Computed values

CdHg₂ZnTeS₃ (#38), +2.25% shear, axes [010] and [001] | r2SCAN meta-GGA | lowest Γ-point phonon frequency excluding acoustic modes (imaginary reported as negative) 21.28 cm⁻¹
MgWS4 (P2/c) | DFT (PBEsol) | B0 67 GPa
MnNiO2 (Cmmm) | DFT-LDA | density of states within about 0.2 eV of the Fermi energy 0.706 states/eV per atom | degree of spin polarisation around EF 14.65 % | highest spin moment of any atom 3.844 μ_B
Sn₂SiGeO₈ (#119) | HISS | volume 11 Å^3/atom
LiCu3TiSe4 (P-43m) | PET-MAD-S 1.6 (machine-learned potential) | B0 47 GPa
Ag₃SO₄F (#215), -3% [110] uniaxial strain, lateral dimensions fixed | r2SCAN+D4 | calculated Eg 1.2 eV
CuAgZnSiSTe3 (P1), +1.6% biaxial strain in the (001) plane | r2SCAN meta-GGA | energy relative to the unstrained structure 2.461 meV atom⁻¹ | average of the two in-plane principal stresses (tension taken as positive) 0.948 GPa
V₂CuRuNi₂Ga₂ (#21) | PET-OMat-S (machine-learned potential) | volume 13 Å^3/atom